PET-OMAD-S (machine-learned potential) predicts that Hf3Mo2N4Ti3 [No. 5] has a formation energy of -1.18 eV per atom. DFT-r2SCAN gives CFKO3Sr [No. 187] a formation energy of -2.62 eV per atom. DFT-PBEsol predicts that CdFe4Hf2MgRe4 [No. 1] has a formation energy of -0.05 eV per atom. SevenNet-l3i5 (machine-learned potential) predicts that ordered Ge0.5Si0.5O2 [No. 5] has a formation energy of -2.19 eV per atom.